DFT-PBEsol run on Y6ScGaN8 (P2/m), +1.5% biaxial strain in the (001) plane (remark: doubtful: the gap is so narrow that the bands may be inverted) finished: harmonic average of the effective mass of holes over crystal directions = 0.369 m_0
optB88-vdW run on sulfuric anhydride (P21/c), +4.5% shear strain between [001] and [010] finished: harmonic average of the effective mass of holes over crystal directions = 3.550 m_0
DFT (LDA) run on C5FeS5 (C2/c) finished: harmonic average of the effective mass of holes over crystal directions = 1.927 m_0
DFT-r2SCAN run on Ge2CdS2Te (P-3m1) finished: harmonic average of the effective mass of holes over crystal directions = 0.580 m_0
DFT-r2SCAN run on CdI2-type silicon(IV) sulfide (P-3m1) finished: harmonic average of the effective mass of holes over crystal directions = 0.476 m_0
vdW-DF-C09 run on K2CdTiO4 (I-4), +1.12% shear strain between [001] and [110] (remark: doubtful) finished: harmonic average of the effective mass of holes over crystal directions = 5.759 m_0
DFT-HSE06 run on Rb3SbO4 (Imm2), on the lattice of Cs3SbO4 (remark: doubtful) finished: harmonic average of the effective mass of holes over crystal directions = 4.603 m_0
HSE06+D3(BJ) run on C2H8N4O3 (P21/c), at 1 GPa (remark: doubtful) finished: harmonic average of the effective mass of holes over crystal directions = 5.136 m_0
AK13 run on Ba3ZrTi2O9 (Amm2), +0.5% biaxial strain in the (001) plane (remark: doubtful) finished: harmonic average of the effective mass of holes over crystal directions = 1.711 m_0
SCAN run on ordered Cd0.5Mg0.5Se (P3m1) finished: harmonic average of the effective mass of holes over crystal directions = 0.498 m_0
DFT-PBEsol run on K2HgSiTe4 (I-42m), +1.5% uniaxial strain along [001] (remark: doubtful) finished: harmonic average of the effective mass of holes over crystal directions = 0.692 m_0
r²SCAN+rVV10 run on Pb5GeO8 (P-1), +1% biaxial strain in the (001) plane (remark: doubtful) finished: harmonic average of the effective mass of holes over crystal directions = 2.038 m_0
DFT-r2SCAN run on CaLa2ZrO6 (R3) (remark: doubtful) finished: harmonic average of the effective mass of holes over crystal directions = 2.405 m_0
SCC-DFTB+LJ (tight binding) run on C20H14S2 (P21/c), at 1 GPa (remark: doubtful) finished: harmonic average of the effective mass of holes over crystal directions = 7.388 m_0
DFT-HSE06 run on Fr2NiH4 (I4/mmm), at 1.5 GPa (remark: doubtful) finished: harmonic average of the effective mass of holes over crystal directions = 7.320 m_0
rVV10 run on La2SnI2 (R-3m) (remark: doubtful: the gap is so narrow that the bands may be inverted) finished: harmonic average of the effective mass of holes over crystal directions = 0.644 m_0
DFT-PBEsol run on Sr2Bi2O2Se3 (C2/m), +3% biaxial strain in the (001) plane, other dimensions held (remark: doubtful) finished: harmonic average of the effective mass of holes over crystal directions = 0.371 m_0
GLLB-SC run on InSiTe3, nanosheet, -3% biaxial strain in its plane (remark: doubtful) finished: harmonic average of the effective mass of holes over crystal directions = 0.295 m_0
DFT-r2SCAN run on rock-salt CaO (Fm-3m), -3.6% biaxial strain in the (110) plane finished: harmonic average of the effective mass of holes over crystal directions = 0.874 m_0, strain-induced change in total energy = 30.02 meV per atom, direction-averaged in-plane stress σ_ip (positive for tension) = -10.16 GPa
TPSS run on magnesium monoxide (Pm-3m) finished: harmonic average of the effective mass of holes over crystal directions = 1.146 m_0
DFT-PBEsol run on LaAgTiO4 (P4/nmm) finished: harmonic average of the effective mass of holes over crystal directions = 1.333 m_0
DFT (LDA) run on AgAu3Bi4O8 (Imm2) finished: harmonic average of the effective mass of holes over crystal directions = 1.578 m_0
r²SCAN+D3(BJ) run on C18H16N4O2 (P-1), at 2 GPa (remark: doubtful) finished: harmonic average of the effective mass of holes over crystal directions = 3.442 m_0
vdW-DF-C09 run on Ga4TeSe3 (Cm), +1.6% uniaxial strain along [010] (remark: doubtful: the differences between the cells may be largely numerical noise or rounding) finished: harmonic average of the effective mass of holes over crystal directions = 0.235 m_0
DFT-PBEsol run on Na3AuS2 (R32), on the lattice of Ag3AuS2 finished: harmonic average of the effective mass of holes over crystal directions = 1.252 m_0
rev-vdW-DF2 run on N2S3O (Cc) (remark: doubtful) finished: harmonic average of the effective mass of holes over crystal directions = 4.063 m_0
DFT-r2SCAN run on ordered CdS0.25Se0.5Te0.25 (P-4m2) finished: harmonic average of the effective mass of holes over crystal directions = 0.254 m_0
DFT-r2SCAN run on Na2InBiI6 (R3), +1% biaxial strain in the (0001) plane, other dimensions held finished: harmonic average of the effective mass of holes over crystal directions = 0.480 m_0
DFT-r2SCAN run on ordered Ga0.2Al0.8P (I-4m2) finished: harmonic average of the effective mass of holes over crystal directions = 0.340 m_0, arithmetic mean of the Voigt and Reuss shear moduli = 53.13 GPa, Young's modulus (Voigt–Reuss–Hill average) = 133.3 GPa, elastic modulus C11 = 171.4 GPa, elastic modulus C12 = 34.01 GPa
GLLB-SC run on ordered Cd0.25Zn0.5Hg0.25Se (I-4) finished: harmonic average of the effective mass of holes over crystal directions = 0.182 m_0
TM run on Be3Zn3Se4Te2 (P3m1) finished: harmonic average of the effective mass of holes over crystal directions = 0.326 m_0
MVS run on RaCaScNbO6 (F-43m) (remark: doubtful) finished: harmonic average of the effective mass of holes over crystal directions = 1.444 m_0